Computed values

* neutral Na atom interacting with a neutral Re atom in vacuum, lowest electronic state found, relative to the separate atoms: scalar-relativistic LDA (remark: not checked against measurements) interaction energy (0.25 Å apart) 7852.1 eV, interaction energy (0.3 Å apart) 5002.3 eV, interaction energy (0.35 Å apart) 3329.7 eV, interaction energy (0.4 Å apart) 2309.8 eV, interaction energy (0.45 Å apart) 1650.2 eV, interaction energy (0.5 Å apart) 1198.4 eV
* an isolated pair of neutral Cl and Tl atoms, lowest electronic state found, relative to the separate atoms: scalar-relativistic Hartree-Fock (remark: not checked against measurements) interaction energy (0.3 Å apart) 8044.5 eV, interaction energy (0.35 Å apart) 5433.4 eV, interaction energy (0.4 Å apart) 3781.0 eV, interaction energy (0.45 Å apart) 2691.0 eV, interaction energy (0.5 Å apart) 1962.1 eV, interaction energy (0.6 Å apart) 1116.1 eV
* neutral Ar atom interacting with a neutral Co atom in vacuum, lowest electronic state found, relative to the separate atoms: scalar-relativistic CCSD(T) (remark: not checked against measurements) interaction energy (0.2 Å apart) 9219.2 eV, interaction energy (0.25 Å apart) 5756.8 eV, interaction energy (0.35 Å apart) 2506.3 eV, interaction energy (0.4 Å apart) 1741.4 eV, interaction energy (0.45 Å apart) 1256.3 eV, interaction energy (0.5 Å apart) 936.2 eV
* neutral Ne atom interacting with a neutral K atom in vacuum, lowest electronic state found, relative to the separate atoms: scalar-relativistic LDA (remark: not checked against measurements) interaction energy (1.5 Å apart) 7.478 eV, interaction energy (1.6 Å apart) 4.908 eV, interaction energy (1.8 Å apart) 2.033 eV, interaction energy (2 Å apart) 0.799 eV, interaction energy (2.2 Å apart) 0.296 eV, interaction energy (2.4 Å apart) 0.100 eV
* an isolated pair of neutral Al and Pd atoms, lowest electronic state found, relative to the separate atoms: scalar-relativistic ωB97M-V (remark: not checked against measurements) interaction energy (1.8 Å apart) -0.620 eV, interaction energy (2 Å apart) -2.094 eV
* an isolated pair of neutral H and Cr atoms, lowest electronic state found, relative to the separate atoms: scalar-relativistic MP2 (remark: not checked against measurements) interaction energy (0.05 Å apart) 4865.0 eV, interaction energy (0.07 Å apart) 3093.1 eV, interaction energy (0.15 Å apart) 971.9 eV, interaction energy (0.2 Å apart) 594.1 eV, interaction energy (0.25 Å apart) 387.4 eV, interaction energy (0.3 Å apart) 260.7 eV
* neutral As atom interacting with a neutral Br atom in vacuum, lowest electronic state found, relative to the separate atoms: scalar-relativistic ωB97M-V (remark: not checked against measurements) interaction energy (1.2 Å apart) 58.29 eV, interaction energy (1.3 Å apart) 37.70 eV, interaction energy (1.4 Å apart) 23.72 eV, interaction energy (1.5 Å apart) 14.27 eV, interaction energy (1.6 Å apart) 7.940 eV, interaction energy (1.8 Å apart) 1.019 eV
* neutral Xe atom interacting with a neutral Tl atom in vacuum, lowest electronic state found, relative to the separate atoms: scalar-relativistic ωB97M-V (remark: not checked against measurements; lacks spin-orbit coupling, which matters here) interaction energy (3.25 Å apart) 0.054 eV, interaction energy (3.5 Å apart) -0.028 eV